sphalerite (SZn), nearest-neighbor Na_Zn–Na_Zn pair, charge 0, atom: Na with 4 S at 2.60 to 2.73 Å, part of the defect by r2SCAN ΔSCF (remark: such values missed their lab check, which had only other elements) → Na 1s XPS chemical shift vs. Na on the Zn site (q = -1) 1.42 eV, Na 1s initial-state CLS vs. Na_Zn (q = -1) 1.26 eV, final-state contribution to the Na 1s core-level shift relative to Na on the Zn site in charge state -1 0.16 eV